Calculated properties

Crystal	Symmetry	System	Functional	Computed band gap [eV]	lab value
body-centered cubic columbium	-	[001] axis strained by +1.5%, remaining dimensions unchanged	HSE	0.00	unstrained Nb (Im-3m): band gap 0 eV (a metal, no gap)
R-phase bismuth iron oxide	-	(0001)-plane biaxial strain: -3%, cell clamped out of plane	PBEsol0	4.20	-
Hg2 S3 Se3 Zn4	P3m1, #156	-	sX-LDA	1.30	-
ordered ScIn0.5Ga0.5O3	P-3m1, #164	at 6 GPa	v2-sregTM	2.59	-